{"compound": "V-Mo compound V2Mo", "space_group": "I4/mmm, No. 139", "system": "(1 1 0) facet, 8.5 Å slab", "method": "mBEEF", "density of states within about 0.2 eV of the Fermi energy [states/eV per atom]": 1.099}
{"compound": "YAuBi2", "system": "(101) film, about 8 Å thick ({112} on the underlying tetragonal axes), with Sn for the outermost Bi", "method": "hybrid DFT (HSE06)", "density of states within about 0.2 eV of the Fermi energy [states/eV per atom]": 0.558}
{"compound": "tantalum dihydride", "system": "thin (111)-oriented layer, thickness of about 10 Å, with substitution of the outermost H by N", "method": "hybrid DFT (HSE06)", "remark": "doubtful: the average over energy may be far from the value at the Fermi level itself, and can even change the other way", "density of states within about 0.2 eV of the Fermi energy [states/eV per atom]": 0.355}
{"compound": "strontium calcium indium germanide SrCa2In2Ge", "space_group": "Cmcm, No. 63", "system": "(0 1 0) facet, 5.8 Å slab", "method": "hybrid DFT (HSE06)", "density of states within about 0.2 eV of the Fermi energy [states/eV per atom]": 0.377}
{"compound": "RhAuSn2", "space_group": "P-3m1", "system": "(10-10) surface, 10.8 Å film", "method": "hybrid DFT (HSE06)", "density of states within about 0.2 eV of the Fermi energy [states/eV per atom]": 0.388}
{"compound": "LaNiRuGe2", "space_group": "I-4m2", "system": "(100) surface, 6.1 Å film", "method": "HISS", "density of states within about 0.2 eV of the Fermi energy [states/eV per atom]": 0.319}
{"compound": "Ta2AuAl", "space_group": "P4mm", "method": "r2SCAN+SOC", "density of states within about 0.2 eV of the Fermi energy [states/eV per atom]": 0.493, "⟨v_F⟩ [10⁵ m/s]": 4.007}
{"compound": "tungsten ruthenium silicide WRu2Si", "system": "thin (110)-oriented layer, ca. 8 Å thick, in the ordered crystal's own setting", "method": "optPBE-vdW", "density of states within about 0.2 eV of the Fermi energy [states/eV per atom]": 0.756}
{"compound": "iridium rhodium zinc silicide IrRhZn4Si2", "system": "thin (11-20)-oriented layer, thickness of about 8 Å, with substitution of the outermost Ir by Pt", "method": "DFT (r2SCAN)", "density of states within about 0.2 eV of the Fermi energy [states/eV per atom]": 0.193}
{"compound": "titanium niobium molybdenum carbide Ti2NbMoC4", "space_group": "R-3m, No. 166", "system": "(11-20) facet, 4.6 Å slab", "method": "DFT (r2SCAN)", "density of states within about 0.2 eV of the Fermi energy [states/eV per atom]": 0.460}
{"compound": "TiCo", "space_group": "Pnma", "system": "(100) surface, 10.4 Å film", "method": "DFT (r2SCAN)", "density of states within about 0.2 eV of the Fermi energy [states/eV per atom]": 0.779}
{"compound": "MoRh2", "space_group": "Pnma", "system": "(001) surface, 12.3 Å film", "method": "DFT (r2SCAN)", "density of states within about 0.2 eV of the Fermi energy [states/eV per atom]": 0.707}
{"compound": "mu-Fe6Nb7 (10-11) surface", "system": "4.2 Å slab", "method": "DFT (r2SCAN)", "density of states within about 0.2 eV of the Fermi energy [states/eV per atom]": 1.089, "degree of spin polarisation around E_F [%]": -12.76, "maximum local spin moment [μ_B]": 2.962}
{"compound": "Mg3ZnAl", "space_group": "C2/m", "method": "r2SCAN+D3(BJ)", "density of states within about 0.2 eV of the Fermi energy [states/eV per atom]": 0.293}
{"compound": "Sc4HfN5", "space_group": "Immm", "method": "r2SCAN+SOC", "density of states within about 0.2 eV of the Fermi energy [states/eV per atom]": 0.137}
{"compound": "MoSi2-type AlAu2 (1 0 0) surface", "system": "11.7 Å slab", "method": "MVS", "density of states within about 0.2 eV of the Fermi energy [states/eV per atom]": 0.241}
{"compound": "Ta-W compound TaW", "space_group": "P-1, No. 2", "system": "(0 0 1) facet, 9.1 Å slab", "method": "DFT (r2SCAN)", "remark": "doubtful", "density of states within about 0.2 eV of the Fermi energy [states/eV per atom]": 0.724}
{"compound": "Ti-W compound TiW2", "space_group": "I4/mmm, No. 139", "system": "(0 0 1) facet, 14.2 Å slab", "method": "hybrid DFT (HSE06)", "density of states within about 0.2 eV of the Fermi energy [states/eV per atom]": 0.810}
{"compound": "Ti-Ru compound Ti3Ru2", "space_group": "P4/mmm, No. 123", "method": "r2SCAN+rVV10", "density of states within about 0.2 eV of the Fermi energy [states/eV per atom]": 0.565}
{"compound": "Ta-Mo compound Ta6Mo", "space_group": "R-3, No. 148", "system": "(10-11) facet, 8.2 Å slab", "method": "mBEEF", "density of states within about 0.2 eV of the Fermi energy [states/eV per atom]": 1.116}
{"compound": "aluminum (0001) surface", "space_group": "R-3m, No. 166", "system": "14.0 Å slab", "method": "DFT (r2SCAN)", "remark": "doubtful", "density of states within about 0.2 eV of the Fermi energy [states/eV per atom]": 0.394}
{"compound": "Ba-Sr-In compound BaSrIn", "space_group": "F-43m, No. 216", "system": "(1 1 0) facet, 5.8 Å slab", "method": "DFT (r2SCAN)", "density of states within about 0.2 eV of the Fermi energy [states/eV per atom]": 1.701}
{"compound": "Ir-Co-Al compound IrCo5Al6", "space_group": "Cmmm, No. 65", "system": "(0 1 0) facet, 12.1 Å slab", "method": "vdW-DF-cx", "density of states within about 0.2 eV of the Fermi energy [states/eV per atom]": 0.503}
{"compound": "Zr-Ti-Cu compound Zr2TiCu", "space_group": "P4/mmm, No. 123", "method": "DFT-PBEsol", "density of states within about 0.2 eV of the Fermi energy [states/eV per atom]": 0.759, "⟨v_F⟩ [10⁵ m/s]": 2.882, "Voigt–Reuss–Hill shear modulus [GPa]": 46.17, "Hill Young's modulus E_H [GPa]": 122.5, "elastic tensor component C11 [GPa]": 183.4, "elastic tensor component C12 [GPa]": 64.38}
{"compound": "La2Cu2O5", "space_group": "C2/m", "method": "DFT-PBEsol", "density of states within about 0.2 eV of the Fermi energy [states/eV per atom]": 0.270}
{"compound": "La-Y-Sc compound La2YSc", "space_group": "R3m, No. 160", "system": "(11-20) facet, 7.0 Å slab", "method": "DFT (r2SCAN)", "density of states within about 0.2 eV of the Fermi energy [states/eV per atom]": 1.554}
{"compound": "Co-Pt-Ni compound Co2PtNi4", "space_group": "Imm2, No. 44", "system": "(0 1 0) facet, 7.0 Å slab", "method": "DFT (r2SCAN)", "density of states within about 0.2 eV of the Fermi energy [states/eV per atom]": 1.042, "degree of spin polarisation around E_F [%]": -71.95, "maximum local spin moment [μ_B]": 2.097}
{"compound": "Co-Ni-Al compound Co2NiAl3", "space_group": "P3m1, No. 156", "method": "hybrid DFT (HSE06)", "density of states within about 0.2 eV of the Fermi energy [states/eV per atom]": 0.234, "degree of spin polarisation around E_F [%]": 37.58, "maximum local spin moment [μ_B]": 1.892}
{"compound": "titanium ruthenium silicide TiRu5Si4", "space_group": "P4/mmm, No. 123", "system": "(1 1 0) facet, 8.3 Å slab", "method": "SOGGA", "density of states within about 0.2 eV of the Fermi energy [states/eV per atom]": 0.474}
{"compound": "thallium iron bromide TlFeBr3", "space_group": "Pnma, No. 62", "system": "(0 0 1) facet, 22.6 Å slab", "method": "DFT (LDA)", "density of states within about 0.2 eV of the Fermi energy [states/eV per atom]": 1.394, "degree of spin polarisation around E_F [%]": -100, "maximum local spin moment [μ_B]": 3.329}
{"compound": "Au-Hf compound AuHf", "space_group": "P4/nmm, No. 129", "system": "(0 0 1) facet, 12.5 Å slab", "method": "DFT (LDA)", "density of states within about 0.2 eV of the Fermi energy [states/eV per atom]": 0.721}
{"compound": "Hf-Sn compound Hf2Sn", "system": "thin (001)-oriented layer, thickness of about 14 Å, with substitution of the outermost Hf by Zr", "method": "DFT (r2SCAN)", "density of states within about 0.2 eV of the Fermi energy [states/eV per atom]": 1.321}